Relaxed structures from a DFT study of a free-standing (010) film of 2 cation layers cut from polar orthorhombic (Pca21) HfO2; polar axis c, with 2 × (O replaced by 2 F) on each face per 26 Å² cell

They can include metastable forms, forms that only their symmetry keeps from distorting, and reference structures, such as a clean host or a free molecule. Many lattices were held, and may come from another functional. Learned potentials proposed many of the starting structures, and made any amorphous part.

A film (8 F, 4 Hf and 4 O atoms), relaxed in r2SCAN+rVV10:
16
Lattice="5.0381 0 0 0 5.2247 0 0 0 19.6" pbc="T T F"
F 4.295 3.217 7.002
F 1.774 4.563 7.004
F 4.367 0.647 7.786
F 1.849 1.91 7.785
Hf 1.201 0.087 8.628
Hf 3.72 2.473 8.629
O 5.024 3.83 9.579
O 2.505 3.954 9.579
O 2.475 1.216 10.018
O 4.994 1.345 10.018
Hf 1.262 2.7 10.969
Hf 3.78 5.085 10.969
F 3.134 3.263 11.813
F 0.615 4.523 11.812
F 3.223 0.613 12.597
F 0.703 1.951 12.598

A film (8 F, 4 Hf and 4 O atoms), relaxed in r2SCAN+rVV10:
16
Lattice="5.0381 0 0 0 5.2247 0 0 0 19.7" pbc="T T F"
F 3.309 2.905 6.983
F 1.428 4.765 7.006
F 0.732 2.042 7.992
F 4.05 0.37 8.09
Hf 3.806 2.421 8.716
Hf 1.054 0.067 8.758
O 2.432 3.952 9.729
O 2.417 1.32 9.808
O 4.958 3.784 9.758
O 4.96 1.23 10.275
Hf 3.623 5.078 11.004
Hf 1.205 2.602 11.224
F 0.308 4.435 12.011
F 2.493 1.018 12.199
F 2.833 3.541 12.165
F 0.18 2.021 12.717
